Simulation summary

TiSi2 thermal ALD with sequential Ti(CH3)Cl3 and SiH2I2 pulses on Si-terminated C54-type TiSi2(111), doses: 10 Pa for 2 s then 100 Pa for 10 s, with 5 s purges by a mean-field microkinetic model on rev-vdW-DF2 (worse than guessing on published processes) (remark: this model missed its lab check; the model has no sink for the precursor's carbon, so any that stays limits growth; saturation is unsure, as dense layers rebuild the surface; no growth of TiSi2, with solid C favoured; that may be false, as this functional puts deposition too far uphill) => net growth per cycle (GPC) of Si at 400 °C 0.00 atoms/nm², net growth per cycle (GPC) of Ti at 400 °C 0.00 atoms/nm²
thermal ALD process for WSi2 with W(CO)6 as the first precursor and SiH4 as the second reactant on Si-terminated tetragonal WSi2(112), doses: 10 Pa for 2 s then 100 Pa for 10 s, with 5 s purges by a mean-field microkinetic model on optB88-vdW//rev-vdW-DF2 (worse than guessing on published processes) (remark: this model missed its lab check; growth from the precursor alone may be false; the model has no sink for the precursor's carbon, so any that stays limits growth; saturation is unsure, as dense layers rebuild the surface; unlimited, CVD-like growth from an endless supply of gas) => net growth per cycle (GPC) of Si at 400 °C 60 atoms/nm², net growth per cycle (GPC) of W at 400 °C 30 atoms/nm²
thermal TaSi2 ALD on TaSi2(10-12) with Si termination (TaCp(CO)4 precursor pulse, then SiH3Cl co-reactant pulse), doses: 10 Pa for 2 s then 100 Pa for 10 s, with 5 s purges by a mean-field microkinetic model on optB88-vdW//rev-vdW-DF2 (worse than guessing on published processes) (remark: this model missed its lab check; the model has no sink for the precursor's carbon, so any that stays limits growth; saturation is unsure, as dense layers rebuild the surface; no growth of TaSi2, with solid SiC favoured; that may be false, as this functional puts deposition too far uphill) => net growth per cycle (GPC) of Si at 100 °C 0.00 atoms/nm², net growth per cycle (GPC) of Ta at 100 °C 0.00 atoms/nm², net growth per cycle (GPC) of Si at 200 °C 0.00 atoms/nm², net growth per cycle (GPC) of Ta at 200 °C 0.00 atoms/nm², net growth per cycle (GPC) of Si at 300 °C 0.00 atoms/nm², net growth per cycle (GPC) of Ta at 300 °C 0.00 atoms/nm²